Simulation summary

Ba6Mg2MnHfMo2O18 (Immm) by r2SCAN → shear modulus G 89 GPa, E 220 GPa
Li2SbAsO6 (R3) by r2SCAN+rVV10 → shear modulus G 44 GPa, E 115 GPa
AgCdZnTe3 (C2/m) by r2SCAN+rVV10 → shear modulus G 14 GPa, E 37 GPa
Ga3AlO6 (R3) by r2SCAN → shear modulus G 116 GPa, E 299 GPa
Ca2CrTiO6 (P21/c) by r2SCAN+U → shear modulus G 111 GPa, E 279 GPa
BiSnTe3 (R3m) by r2SCAN+rVV10 → shear modulus G 10 GPa, E 27 GPa
Ruddlesden–Popper Ba3Sn2O7 by r2SCAN+rVV10 → shear modulus G 70 GPa, E 178 GPa
ScNi2P2 (P-3m1) by r2SCAN → shear modulus G 59 GPa, E 155 GPa